Calculated properties

gaseous HfCl3(thf), name: trichloro(tetrahydrofuran)hafnium by ωB97M-V//ωB97X-D3(BJ) (remark: not checked against measurements) => adiabatic IP 5.35 eV
gaseous MoFCl, name: chlorofluoromolybdenum by r2SCAN-D4//ωB97X-D3(BJ) (remark: not checked against measurements) => adiabatic IP 8.64 eV, electron affinity at the fixed neutral geometry 1.19 eV, adiabatic electron affinity 1.87 eV, VDE of the anion 2.40 eV
gaseous ScI, name: scandium monoiodide by r2SCAN-D4//ωB97X-D3(BJ) (remark: not checked against measurements; a ground state's spin is unsure; an electronic state is unsure) => adiabatic IP 6.45 eV
gaseous Ga(NH2)3, name: triamidogallium by PBE0-D3(BJ)//ωB97X-D3(BJ) (remark: not checked against measurements) => adiabatic IP 8.61 eV
gaseous SnCl3(NHMe), name: trichloro(methylamido)tin by r2SCAN-D4//ωB97X-D3(BJ) (remark: not checked against measurements; the ion is at best metastable) => adiabatic IP 8.62 eV
gaseous TiCl3(NC4H8), name: trichloro(pyrrolidino)titanium by r2SCAN-D4//ωB97X-D3(BJ) (remark: not checked against measurements; the ion is at best metastable) => adiabatic IP 8.20 eV
gaseous CH3CBr(CH2)CH3 by ωB97M-V//ωB97X-D3(BJ) (remark: not checked against measurements) => adiabatic ionization energy (rearranged cation) 6.82 eV
gaseous SH(OiPr), name: hydrido(isopropoxo)sulfur by ωB97M-V//ωB97X-D3(BJ) (remark: not checked against measurements; the ion is at best metastable) => adiabatic IP 8.49 eV
gaseous ScH(NH2), name: amidohydridoscandium by ωB97M-V//ωB97X-D3(BJ) (remark: not checked against measurements; a ground state's spin is unsure) => adiabatic ionization energy (rearranged cation) 6.31 eV
gaseous AgCl, name: silver monochloride by PBE0-D3(BJ)//ωB97X-D3(BJ) (remark: not checked against measurements) => adiabatic IP 9.89 eV, electron affinity at the fixed neutral geometry 1.46 eV, adiabatic electron affinity 1.55 eV, VDE of the anion 1.68 eV
gaseous VH3, name: vanadium trihydride by ωB97M-V//ωB97X-D3(BJ) (remark: not checked against measurements) => adiabatic ionization energy (rearranged cation) 6.87 eV, electron affinity at the fixed neutral geometry 1.11 eV, adiabatic electron affinity 1.53 eV, VDE of the anion 1.79 eV
gaseous WSCl2, name: dichlorosulfidotungsten by B2GP-PLYP-D3(BJ)//ωB97X-D3(BJ) (remark: not checked against measurements; a ground state's spin is unsure) => adiabatic IP 8.13 eV, electron affinity at the fixed neutral geometry 2.00 eV, adiabatic electron affinity 2.04 eV, VDE of the anion 2.12 eV
gaseous S2, name: disulfur by ωB97M-V//ωB97X-D3(BJ) => adiabatic IP 9.33 eV, adiabatic electron affinity 1.67 eV
gaseous La(OH), name: hydroxolanthanum by CCSD(T)//ωB97X-D3(BJ) (remark: not checked against measurements) => adiabatic IP 5.54 eV, electron affinity at the fixed neutral geometry 0.44 eV, adiabatic electron affinity 0.46 eV, VDE of the anion 0.57 eV
gaseous BBr2(PMe3), name: dibromo(trimethylphosphine)boron by ωB97M-V//ωB97X-D3(BJ) (remark: not checked against measurements) => adiabatic IP 5.42 eV
gaseous SeHEt, name: ethylhydridoselenium by CCSD(T)//ωB97X-D3(BJ) (remark: not checked against measurements) => adiabatic IP 8.82 eV
gaseous GeClBr, name: bromochlorogermylene by ωB97M-V//ωB97X-D3(BJ) (remark: not checked against measurements) => adiabatic IP 9.86 eV, electron affinity at the fixed neutral geometry 1.25 eV, adiabatic electron affinity 1.52 eV, VDE of the anion 1.72 eV
gaseous CuCp(SMe2), name: (cyclopentadienyl)(dimethyl sulfide)copper by ωB97M-V//ωB97X-D3(BJ) (remark: not checked against measurements) => adiabatic IP 6.85 eV, adiabatic electron affinity EA_ad (anion fragments into a weakly bound complex) 0.08 eV
gaseous RhBr2, name: rhodium dibromide by PBE0-D3(BJ)//ωB97X-D3(BJ) (remark: not checked against measurements; a ground state's spin is unsure) => adiabatic IP 9.54 eV
gaseous BMe(O2CH), name: (formato)(methyl)boron by ωB97M-V//ωB97X-D3(BJ) (remark: not checked against measurements) => adiabatic IP 7.05 eV
gaseous MoCl2Br3, name: tribromodichloromolybdenum by CCSD(T)//ωB97X-D3(BJ) (remark: not checked against measurements; a ground state's spin is unsure) => adiabatic IP 8.89 eV
gaseous BMeI2, name: diiodo(methyl)borane by ωB97M-V//ωB97X-D3(BJ) (remark: not checked against measurements) => adiabatic ionization energy (rearranged cation) 9.09 eV, electron affinity at the fixed neutral geometry 0.25 eV, adiabatic electron affinity 0.69 eV, VDE of the anion 1.54 eV
gaseous MoO2Cl(OiPr), name: chloro(isopropoxo)dioxomolybdenum by PBE0-D3(BJ)//ωB97X-D3(BJ) (remark: not checked against measurements; the ion is at best metastable) => adiabatic IP 10.10 eV
gaseous PtCl4, name: platinum tetrachloride by ωB97M-V//ωB97X-D3(BJ) (remark: not checked against measurements; a ground state's spin is unsure) => adiabatic ionization energy (rearranged cation) 10.24 eV